DFT results

Within r²SCAN, monoclinic ordered Sr1.25Ca0.75Si in Pm (remark: no self-trapped carrier was found) is found to have an energy gain upon hole self-trapping of 0.00 eV.
MgZn3S4 in P-43m was studied in r²SCAN (remark: no self-trapped carrier was found), where its energy gain upon hole self-trapping equals 0.00 eV.
Within r²SCAN, MgSnO3 in R3c is found to have an energy gain upon hole self-trapping of 0.67 eV, a separation between the STH level and the top of the valence band of 1.87 eV and a depth of the small hole polaron state localised on oxygen of 1.87 eV.
Within r²SCAN, orthorhombic Ba2Sc2O5 in Ima2 is found to have an energy gain upon hole self-trapping of 0.40 eV and a separation between the STH level and the top of the valence band of 1.27 eV.
orthorhombic KCu2NbS4 in Ama2 was studied in r²SCAN (remark: no self-trapped carrier was found), where its energy gain upon hole self-trapping equals 0.00 eV.
Within r2SCAN+rVV10, monoclinic MgCd2Se3 in Cc (remark: no self-trapped carrier was found) is found to have an energy gain upon hole self-trapping of 0.00 eV.
X2-Y2SiO5 was studied in r²SCAN, where its energy gain upon hole self-trapping equals 0.977 eV and its separation between the STH level and the top of the valence band equals 2.51 eV.
Within r2SCAN+rVV10, rhombohedral ZnAlPSe in R3m (remark: no self-trapped carrier was found) is found to have an energy gain upon hole self-trapping of 0.00 eV.
tetragonal MgCN2 in I-42d was studied in r2SCAN+rVV10, where its energy gain upon hole self-trapping equals 0.596 eV and its separation between the STH level and the top of the valence band equals 1.54 eV.
Within r²SCAN, SrSc2S4 in Pnma (remark: no self-trapped carrier was found) is found to have an energy gain upon hole self-trapping of 0.00 eV.
Within r²SCAN, Ruddlesden–Popper Sr3Ti2O7 in I4/mmm is found to have an energy gain upon hole self-trapping of 0.46 eV, a separation between the STH level and the top of the valence band of 1.44 eV and a depth of the small hole polaron state localised on oxygen of 1.44 eV.
Within r2SCAN+rVV10, monoclinic HgZn2Te3 in Cc (remark: no self-trapped carrier was found) is found to have an energy gain upon hole self-trapping of 0.00 eV.
zabuyelite (Li2CO3) was studied in r²SCAN, where its energy gain upon hole self-trapping equals 1.057 eV and its separation between the STH level and the top of the valence band equals 2.54 eV.
tetragonal Al2SnSe in I-42d was studied in r²SCAN (remark: no self-trapped carrier was found), where its energy gain upon hole self-trapping equals 0.00 eV.
tetragonal Li2CaHfF8 in I-4 was studied in r²SCAN, where its energy gain upon hole self-trapping equals 1.96 eV and its separation between the STH level and the top of the valence band equals 5.35 eV.
trigonal Pd3P2S8 in P-3m1 was studied in r2SCAN+rVV10 (remark: no self-trapped carrier was found), where its energy gain upon hole self-trapping equals 0.00 eV.
Within r2SCAN+rVV10, orthorhombic AgPtPS2 in Cmc21 (remark: no self-trapped carrier was found) is found to have an energy gain upon hole self-trapping of 0.00 eV.
chalcopyrite CuGaS2 was studied in r²SCAN (remark: no self-trapped carrier was found), where its energy gain upon hole self-trapping equals 0.00 eV.
monoclinic Cu2ZnSiTe2S2 in C2 was studied in r²SCAN (remark: no self-trapped carrier was found), where its energy gain upon hole self-trapping equals 0.00 eV.
Within r²SCAN, monoclinic Cu2SiS3 in Cc (remark: no self-trapped carrier was found) is found to have an energy gain upon hole self-trapping of 0.00 eV.
Within r²SCAN, orthorhombic ZnAlON in Pca21 is found to have an energy gain upon hole self-trapping of 0.12 eV and a separation between the STH level and the top of the valence band of 0.79 eV.
monoclinic HgZn2Se3 in Cc was studied in r2SCAN+rVV10 (remark: no self-trapped carrier was found), where its energy gain upon hole self-trapping equals 0.00 eV.
Within r²SCAN, orthorhombic CsNdZnTe3 in Cmcm (remark: no self-trapped carrier was found) is found to have an energy gain upon hole self-trapping of 0.00 eV.
Within r²SCAN, ZrSnO4 in P2/c is found to have an energy gain upon hole self-trapping of 0.729 eV and a separation between the STH level and the top of the valence band of 1.94 eV.